DFT results

Q: What does r2SCAN+rVV10 give for ordered FeS0.25Te0.75 (No. 107) (3 GPa)?
A: The density of states within about 0.2 eV of the Fermi level is 0.570 states/eV per atom, the spin polarisation near the Fermi level is 23.76 % and the largest spin moment on one atom is 2.370 μB.

Task: estimate the SevenNet-0 (machine-learned potential) result for ordered Sn0.125Ge0.125Si0.75 (No. 160) (+1.2% biaxial strain parallel to (0001)).
Answer: volume 23 Å³/atom

Q: What does r2SCAN+D3(BJ) give for NbReS2Se2 (P-6m2) (+3% biaxial strain in the (0001) plane)?
A: The density of states within about 0.2 eV of the Fermi level is 0.675 states/eV per atom, the energy relative to the unstrained cell is 26.17 meV/atom and the mean in-plane stress, positive in tension is 6.827 GPa.

Q: What does rev-vdW-DF2 give for GaN (No. 194)?
A: The elastic constant C11 is 335.4 GPa, the elastic constant C12 is 213.4 GPa, the elastic constant C13 is 0.29 GPa, the elastic constant C33 is 18.24 GPa and the elastic constant C44 is -2.40 GPa.